DFT results

At the optB88-vdW level, RuSn<sub>2</sub> (space group #140) ((100) biaxial strain, ε<sub>∥</sub> = +1.6%, ε<sub>⊥</sub> = 0) shows an electronic density of states near the Fermi level (within about 0.2 eV) of 0.669 states/eV per atom.

According to LDA, Ga<sub>2</sub>NP (space group #156) ((10-10) biaxial strain, ε<sub>∥</sub> = +2.4%, ε<sub>⊥</sub> = 0) has a calculated band gap of 0.0 eV.

At the r²SCAN+D4 level, Ca5SeS3Te (space group Cm) shows an average electronic part of the relative permittivity of 4.976 and a n<sub>avg</sub> (long-wavelength limit, mean over directions) of 2.231.

According to PBEsol, Zr<sub>2</sub>Ta<sub>2</sub>Pt (space group #139) has a second-order elastic constant C<sub>33</sub> of 231.2 GPa, a second-order elastic constant C<sub>44</sub> of 68.32 GPa, a Drude plasma energy ħω_p averaged over directions of 4.937 eV, a free-carrier plasma energy in the ab plane of 5.222 eV, an unscreened plasma frequency along c of 4.313 eV and a bulk resistivity × MFP, directional mean of 9.172 10⁻¹⁶ Ω m².

According to PBEsol, YScAuAg (space group P4mm) has a mean atomic volume of 21 A^3/atom.

According to HSE06+D3(BJ), Mg<sub>2</sub>V<sub>2</sub>IBr<sub>7</sub> (space group #8) (remark: not the ground state) has a calculated band gap of 3.8 eV.

At the PBEsol level, Sn3Ge3Si2 (space group P3m1) shows a second-order elastic constant C<sub>33</sub> of 130.3 GPa, a second-order elastic constant C<sub>44</sub> of 30.05 GPa, a polycrystalline Poisson's ratio ν (Hill average) of 0.257, an empirical Vickers hardness estimate of 5.239 GPa, an isotropic aggregate V<sub>P</sub> of 4.611 km s⁻¹ and a speed of sound (shear waves, polycrystal) of 2.638 km s⁻¹.

According to TPSS, Zr<sub>2</sub>VMo (space group #225) (remark: not the ground state) has a mean atomic volume of 19 A^3/atom.

At the PET-OMAD-S (machine-learned potential) level, TaPt<sub>2</sub>Cu (space group #139) shows a bulk modulus B of 239 GPa.

According to r²SCAN+SOC, Zr<sub>3</sub>HfTi<sub>2</sub>Ge<sub>2</sub>Si (space group #38) has an electronic density of states near the Fermi level (within about 0.4 eV) of 0.621 states/eV per atom and a mixing energy relative to Zr<sub>3</sub>Ti<sub>3</sub>Ge<sub>2</sub>Si and Zr<sub>3</sub>Hf<sub>3</sub>Ge<sub>2</sub>Si in the P-62m structure of 7.151 meV atom⁻¹.

According to HSE06+D3(BJ), HfSn<sub>3</sub>S<sub>3</sub>Se<sub>5</sub> (space group #156) (+1.5% strain along the [11-20] axis, no transverse cell relaxation) has a calculated minimum direct energy gap of 1.518 eV, an E<sub>strain</sub> of 2.108 meV atom⁻¹ and a uniaxial stress (tension positive) of 1.881 GPa.

According to DD-RSH-CAM, PbCd<sub>2</sub>ZnSe<sub>4</sub> (space group #6) ((001) biaxial strain, ε = -2.4%) has a calculated band gap of 1.8 eV.

At the PET-MAD-S 1.6 (machine-learned potential) level, Ti<sub>3</sub>N (space group #167) shows a second-order elastic constant C<sub>44</sub> of 88.16 GPa, a polycrystalline Poisson's ratio ν (Hill average) of 0.298, an isotropic aggregate V<sub>P</sub> of 7.556 km s⁻¹, a speed of sound (shear waves, polycrystal) of 4.052 km s⁻¹ and a Debye temperature from elastic wave velocities of 561.9 K.

At the MGGAC level, PbZn<sub>3</sub>S<sub>4</sub> (space group #215) shows a calculated band gap of 1.3 eV.

According to PBEsol, ZrAlC<sub>2</sub> (space group #123) has a second-order elastic constant C<sub>13</sub> of 116.1 GPa, a second-order elastic constant C<sub>33</sub> of 324.5 GPa, a second-order elastic constant C<sub>44</sub> of 88.19 GPa, a Drude plasma energy ħω_p averaged over directions of 5.695 eV, a free-carrier plasma energy in the ab plane of 4.476 eV and an unscreened plasma frequency along c of 7.566 eV.

At the r2SCAN level, ZrSn<sub>3</sub>S<sub>6</sub>Se<sub>2</sub> (space group #12) (remark: doubtful) shows a hole effective mass (harmonic mean over directions) of 0.760 m0.